Ti₅In₄Al [P4/mmm, tetragonal], (110) slab, 8.3 Å film by HSE12s (remark: doubtful: it includes the strain energy of another functional's geometry) → surface energy per unit area 1.57 J/m2
SrNbIr [P4/nmm, tetragonal], W substituting for Nb (W_Nb), 1 in 8 by vdW-DF-cx → D(E) averaged from about 0.4 eV below to about 0.4 eV above E_F 0.788 states/eV per atom
AgCuIn₂Bi₂ [F222, orthorhombic] by DFT-PBEsol → computed bandgap 0.00 eV
Zr₄CoAg [P4/mmm, tetragonal], (110) slab, 9.0 Å film by DFT-PBEsol → mean nearest-neighbour distance 2.702 Å, vertical distance between the film's topmost and bottommost nuclei 6.807 Å, shortest interatomic distance 2.472 Å